Si (Fd-3m) with Al on 3.12% of the Si sites (1.5×10²¹ cm⁻³), periodic array of neutral dopants, at the undoped r2SCAN lattice, no spin-orbit coupling by HSE06 on r2SCAN geometries (remark: not checked against measurements) → E_V − E_F (undoped host with the same number of holes in jellium) 0.397 eV
conversion of Si2H6* + F* into SiH3SiH2* + HF* on the Si-terminated IrSi(011) slab (bulk cell with b < a < c) by harmonic transition-state theory on RPBE//rev-vdW-DF2 (remark: the path may rise further; only an estimate, as no saddle converged) → base-10 logarithm of the per-site forward rate constant in s⁻¹ at 200 °C and unit coverages 7.8, base-10 logarithm of the per-site forward rate constant in s⁻¹ at 300 °C and unit coverages 8.5, base-10 logarithm of the per-site forward rate constant in s⁻¹ at 400 °C and unit coverages 9.0